Simulation summary

DFT (r2SCAN) gives amorphous Ti0.9Y0.1O1.95 on GaN (remark: a learned potential made the glass) an insulator density of 3.487 g/cm³ and an insulator's optical permittivity of 4.427.
r²SCAN with HSE06 band edges predicts that a native Ga interstitial (Ga<sub>i</sub>) in InGaO<sub>3</sub> (space group R-3) (in the growth environment that most promotes this defect) (remark: further charges may be stable) has a formation energy with Fermi level at valence band top (charge +1) of -0.63 eV.
DFT (r2SCAN) predicts that the 189Os Mössbauer spectrum of OsGe2 (space group C2/m) has a quadrupole coupling (Os) of 16.23 mm/s, a field gradient Vzz (Os) of 22.8 ×10²¹ V/m² and a field gradient's asymmetry (Os) of 0.67.
DFT (r2SCAN) predicts that the 197Au Mössbauer spectrum of Ca8Cu2Au (space group Cm) has a quadrupole splitting (Au) of -1.02 mm/s, a field gradient Vzz (Au) of -9.52 ×10²¹ V/m² and a field gradient's asymmetry (Au) of 0.20.
r²SCAN+rVV10 gives monolayer WSSe (S side down) on 1T-TaS2 a change of vacuum level on adding the sheet of -0.846 eV.
r²SCAN with HSE06 band edges predicts that a vacancy on the Zr sublattice (VZr) in BaZrN<sub>2</sub> (space group P4/nmm) has a transition level above valence band (0/-3) of 1.24 eV and a transition level below conduction band (0/-3) of 0.83 eV.
r²SCAN with spin–orbit coupling predicts that Gd(OH)2Cl (space group P21/m) has an orbital moments (spins along [1 0.03 0.08], Gd) of 0.014 μB and an orbital moments (spins along [0.30 0.67 1], Gd) of 0.014 μB.
DFT (r2SCAN) predicts that Zr<sub>5</sub>Ru<sub>4</sub>Ir (space group P4/mmm) has a field gradient Vzz (Ir) of -8.33 ×10²¹ V/m², a field gradient's asymmetry (Ir) of 0.00, a quadrupole coupling size (Ir) of 164 MHz and a highest NQR line (Ir) of 82.2 MHz.